First-principles data

Task: estimate the DD-PBE0 on HSE06 geometries result for the Fᵢ–F_O center in monoclinic zirconia [P2₁/c, No. 14] (net charge -1, electron spin 1/2, host O site with 3 bonds to Zr averaging 2.09 Å, symmetry close to C1).
Answer: total spin-up minus spin-down population of the F atoms 0.03 electrons, total spin-up minus spin-down population of the O atoms 0.24 electrons and total spin-up minus spin-down population of the Zr atoms 0.73 electrons